Nb3Sb2Te5 (I-43m), (211) surface
functional: r2SCAN+rVV10
remark: may be polar
specific surface energy: 1.1 J/m2

BeB2CN4 (#82), (103) surface plane
functional: r²SCAN
remark: may be polar
specific surface energy: 3.4 J/m2

CaRhIn2 (Cmcm), (010) surface
functional: r²SCAN
specific surface energy: 0.8 J/m2

NbW3 (#71), (110) surface plane
functional: r²SCAN
specific surface energy: 3.5 J/m2

Na6O(PO4)Cl (F-43m), (331) surface
functional: r2SCAN+rVV10
specific surface energy: 0.6 J/m2

Ta9WGa6C2 (#149), (10-10) surface plane
functional: r²SCAN
specific surface energy: 2.4 J/m2

OsGaAl (#151), (2-1-11) surface plane
functional: r²SCAN
specific surface energy: 2.0 J/m2

CaRuO3 (#62), (101) surface plane
functional: r²SCAN
specific surface energy: 1.4 J/m2

LuHf3NiIr3Bi4 (R3m), (11-20) surface, no spin
functional: r2SCAN+rVV10
specific surface energy: 1.7 J/m2

BaRu2O6 (#162), (2-1-12) surface plane
functional: r²SCAN
specific surface energy: 0.8 J/m2

Y2NiZn (Fm-3m), (331) surface, no spin
functional: r²SCAN
specific surface energy: 1.2 J/m2

Sr2Pb3Si3O11 (P-6), (0001) surface
functional: r²SCAN
specific surface energy: 0.6 J/m2

SiP (#12), (60-1) surface plane
functional: r²SCAN
specific surface energy: 0.8 J/m2

Ra2YBiO6 (#225), (111) surface plane
functional: r²SCAN
specific surface energy: 1.6 J/m2

AuSi2P3 (#156), (10-10) surface plane
functional: r²SCAN
specific surface energy: 0.4 J/m2

K2CuCdSiAs3 (Pm), (011) surface
functional: r2SCAN+rVV10
specific surface energy: 0.5 J/m2

Ga6ON5 (#156), (11-20) surface plane
functional: r²SCAN
specific surface energy: 1.8 J/m2

Sc7B10S2 (#187), (0001) surface plane
functional: r²SCAN
specific surface energy: 1.6 J/m2

glaserite-type K3NaMo2O8 (#164), (10-11) surface plane
functional: r2SCAN+rVV10
specific surface energy: 0.5 J/m2

cubic GeTe (#225), (111) surface plane
functional: r²SCAN
remark: perhaps lowered by a distortion
specific surface energy: 0.2 J/m2

Ti3V2Sn3 (#193), (10-10) surface plane
functional: r²SCAN
specific surface energy: 1.6 J/m2

La2Bi2Ti3O12 (#41), (171) surface plane
functional: r²SCAN
specific surface energy: 1.1 J/m2

wolframite-type FeNbO4, (111) surface plane
functional: r2SCAN+U
specific surface energy: 1.0 J/m2

Co4Cr2O9 (#165), (01-12) surface plane
functional: r²SCAN
specific surface energy: 1.7 J/m2

ScSbO4 (#14), (001) surface plane
functional: r²SCAN
specific surface energy: 1.4 J/m2

CaCuZn4 (#187), (21-31) surface plane
functional: GGA-PBEsol
specific surface energy: 1.2 J/m2

Re5Al3 (#123), (103) surface plane
functional: r²SCAN
specific surface energy: 2.6 J/m2

AlGe2Si2As (#156), (10-13) surface plane
functional: r²SCAN
remark: may be polar
specific surface energy: 1.3 J/m2

Ca3WO6 (#7), (012) surface plane
functional: r2SCAN+U
remark: may be polar
specific surface energy: 1.2 J/m2

ScGaTi2NbSbO12 (#8), (100) surface plane
functional: r²SCAN
specific surface energy: 1.1 J/m2

Mg3B3C3Bi (#146), (0001) surface plane
functional: r²SCAN
specific surface energy: 0.7 J/m2

CdSbP (P41212), (104) surface
functional: r²SCAN
specific surface energy: 0.5 J/m2